Simulation summary

formula & space group & system & method & remark & highest optical phonon frequency at Γ [cm-1] \\
\hline
L12 Rh$_3$Ta & Pm-3m, cubic & [110] axis strained uniaxially by -2.4% & PET-OMAD-S (machine-learned potential) & without LO-TO splitting & 254 \\